tetragonal BeMgZn₂S₄ (P-42m, tetragonal); BEEF-vdW; longitudinal sound velocity vl (polycrystalline) 6.088 km/s; polycrystalline transverse sound velocity 3.299 km/s; Debye temperature from elastic constants 407.4 K
cubic FeCoAl₂ (Fm-3m, cubic), at 10 GPa; PET-OMAD-S (machine-learned potential); longitudinal sound velocity vl (polycrystalline) 7.928 km/s; polycrystalline transverse sound velocity 4.565 km/s; Debye temperature from elastic constants 683.5 K
Ni3N (P-6m2); r²SCAN; longitudinal sound velocity vl (polycrystalline) 6.252 km/s; polycrystalline transverse sound velocity 3.221 km/s; Debye temperature from elastic constants 506.4 K
tetragonal HfTi₃Mo₂Pt₂ (I4mm, tetragonal); GGA-PBEsol; longitudinal sound velocity vl (polycrystalline) 4.826 km/s; polycrystalline transverse sound velocity 2.245 km/s; Debye temperature from elastic constants 299.5 K
monoclinic In₂Ga₂AlAs₂P₃ (Cm, monoclinic); MACE-MPA-0+D3(BJ) (machine-learned potential); longitudinal sound velocity vl (polycrystalline) 5.243 km/s; polycrystalline transverse sound velocity 2.775 km/s; Debye temperature from elastic constants 323.0 K
tetragonal ZrTi₃Co₄Si₄ (I4mm, tetragonal); GGA-PBEsol; longitudinal sound velocity vl (polycrystalline) 7.202 km/s; polycrystalline transverse sound velocity 4.052 km/s; Debye temperature from elastic constants 564.8 K
Nowotny–Juza LiCdAs; GGA-PBEsol; longitudinal sound velocity vl (polycrystalline) 4.239 km/s; polycrystalline transverse sound velocity 2.460 km/s; Debye temperature from elastic constants 298.1 K
orthorhombic Ti₂InAl₃ (Cmmm, orthorhombic); GGA-PBEsol; longitudinal sound velocity vl (polycrystalline) 6.516 km/s; polycrystalline transverse sound velocity 3.876 km/s; Debye temperature from elastic constants 500.4 K
cubic MgZrAuPd (F-43m, cubic); EAM (force field); longitudinal sound velocity vl (polycrystalline) 4.274 km/s; polycrystalline transverse sound velocity 1.762 km/s; Debye temperature from elastic constants 222.7 K
cubic Ti₃Ge (Pm-3n, cubic); SevenNet-l3i5 (machine-learned potential); longitudinal sound velocity vl (polycrystalline) 6.001 km/s; polycrystalline transverse sound velocity 2.991 km/s; Debye temperature from elastic constants 396.5 K
orthorhombic BaInGa₂Ge (Imm2, orthorhombic); GGA-PBEsol; longitudinal sound velocity vl (polycrystalline) 3.601 km/s; polycrystalline transverse sound velocity 1.960 km/s; Debye temperature from elastic constants 225.9 K
monoclinic Ba₄PN (P2/m, monoclinic); GGA-PBEsol; longitudinal sound velocity vl (polycrystalline) 2.360 km/s; polycrystalline transverse sound velocity 1.142 km/s; Debye temperature from elastic constants 111.5 K
Ti2RhZn (Fm-3m); PET-OMAD-S (machine-learned potential); longitudinal sound velocity vl (polycrystalline) 4.971 km/s; polycrystalline transverse sound velocity 1.688 km/s; Debye temperature from elastic constants 232.8 K
PbMg4Te2SSe2 (Cm); GGA-PBEsol; longitudinal sound velocity vl (polycrystalline) 4.295 km/s; polycrystalline transverse sound velocity 2.462 km/s; Debye temperature from elastic constants 284.4 K
orthorhombic Pd₆Pt₂Ag (Immm, orthorhombic); GGA-PBEsol; longitudinal sound velocity vl (polycrystalline) 4.600 km/s; polycrystalline transverse sound velocity 2.165 km/s; Debye temperature from elastic constants 295.3 K
Rb2NaHgF6 (Fm-3m); PET-MAD-S 1.6 (machine-learned potential); longitudinal sound velocity vl (polycrystalline) 3.624 km/s; polycrystalline transverse sound velocity 1.894 km/s; Debye temperature from elastic constants 245.9 K
Ti6Al3CN2 (Cm); HSE; longitudinal sound velocity vl (polycrystalline) 8.852 km/s; polycrystalline transverse sound velocity 5.504 km/s; Debye temperature from elastic constants 764.7 K
cubic K₂ZrRuO₆ (Fm-3m, cubic); MACE-MPA-0 (machine-learned potential); longitudinal sound velocity vl (polycrystalline) 7.294 km/s; polycrystalline transverse sound velocity 4.059 km/s; Debye temperature from elastic constants 566.4 K
monoclinic Ta₄CN (C2/m, monoclinic); GGA-PBEsol; longitudinal sound velocity vl (polycrystalline) 5.523 km/s; polycrystalline transverse sound velocity 3.048 km/s; Debye temperature from elastic constants 425.8 K
orthorhombic Sc₂Co₄BCSi₂ (Amm2, orthorhombic); HSE; longitudinal sound velocity vl (polycrystalline) 8.108 km/s; polycrystalline transverse sound velocity 4.817 km/s; Debye temperature from elastic constants 710.1 K
Ga5P4As (Imm2); GGA-PBEsol; longitudinal sound velocity vl (polycrystalline) 5.821 km/s; polycrystalline transverse sound velocity 3.399 km/s; Debye temperature from elastic constants 409.5 K
monoclinic AlB₃SbAs₃ (Pm, monoclinic); GGA-PBEsol; longitudinal sound velocity vl (polycrystalline) 6.505 km/s; polycrystalline transverse sound velocity 3.986 km/s; Debye temperature from elastic constants 511.9 K
TiMoNi (Fmmm); GGA-PBEsol; longitudinal sound velocity vl (polycrystalline) 6.216 km/s; polycrystalline transverse sound velocity 3.038 km/s; Debye temperature from elastic constants 422.4 K
orthorhombic TaV₂W₃ (Amm2, orthorhombic); GGA-PBEsol; longitudinal sound velocity vl (polycrystalline) 4.875 km/s; polycrystalline transverse sound velocity 2.299 km/s; Debye temperature from elastic constants 311.8 K